DFT results

Task: estimate the r²SCAN+rVV10 result for Ba3TaAs3O (Pnma).
Answer: shear modulus 17 GPa and E-modulus 45 GPa

Q: What does DFT-r2SCAN give for the (0001) surface of TlScS2 (P63/mmc)?
A: The γ_surf is 0.17 J/m².

Task: estimate the DFT-r2SCAN result for Cu7 Rh1 (No. 225).
Answer: shear modulus 56 GPa and E-modulus 153 GPa

Task: estimate the r²SCAN, for the best-conducting or the mean polarisation result for Ag1 Al2 Y1 (No. 63) (remark: above a zero of ε1 at 0.60 eV that is too damped to count).
Answer: lowest plasmon energy ħω_p (highest-conductivity or averaged polarization) 13.94 eV

Task: estimate the DFT-r2SCAN result for Cu1 Ga1 Mg2 Se4 (No. 121).
Answer: lattice thermal conductivity along the a axis at 300 K from the Boltzmann transport equation with r2SCAN 5.91 W/mK, κph(300 K) parallel to b from the Peierls–Boltzmann equation at the r²SCAN level 5.91 W/mK, r2SCAN BTE lattice thermal conductivity along c at 300 K 5.49 W/mK, phonon mean-free-path at a normalised accumulated thermal conductivity of 0.5 at 300 K (Peierls–Boltzmann equation, r²SCAN) 95.0 nm, mean κ_lat at 300 K with no phonon–isotope scattering (r2SCAN phonon BTE) 5.88 W/mK and 4ph share of heat-carrying phonon scattering at T = 300 K in r2SCAN 16.7 %

Q: What does r²SCAN+rVV10 give for KAg2AsO4 (I-42m)?
A: The ρ is 5.46 g/cm3, the energy above the convex hull of competing phases is -18 meV atom⁻¹ and the energy of cohesion is 3.87 eV per atom.

Q: What does DFT-r2SCAN give for the (103) surface plane of Ni3 P4 Sc2 (No. 115) (non-spin-polarized)?
A: The γ_surf is 1.19 J/m².

Task: estimate the DFT-r2SCAN result for Nd3Rh3Si (Cmcm).
Answer: formation energy from the elements -0.83 eV per atom